Computed values

With SCAN, we obtain for GeO2 (C2/m) (remark: doubtful: it includes the strain energy of another functional's geometry) a formation energy of -1.81 eV/atom. Experiment gives GeO2 (phase not stated) a formation enthalpy of -128.6 kcal/mol, or -1.859 eV/atom (298 K).